unpassivated Si(111)-2×2 surface with silicon adatoms, neutral Al atom on Si's site, 1.54 nm² supercell / HSE06-D3(BJ)//r2SCAN+rVV10 (remark: r2SCAN+rVV10 missed its lab check; the reference has a trapped carrier, so it depends on that one's depth) / segregation energy from the sixth atomic layer to an adatom's place (negative if favourable) -1.33 eV / segregation energy from the sixth atomic layer to the top atomic layer (a site that bears an adatom) (negative if favourable) -0.94 eV / segregation energy from the sixth atomic layer to the top atomic layer (a threefold site) (negative if favourable) -0.67 eV / 6th-to-2nd-layer segregation energy, negative when segregation is favoured -0.58 eV / segregation energy from the 6th to the 3rd atomic layer, negative if favorable -0.37 eV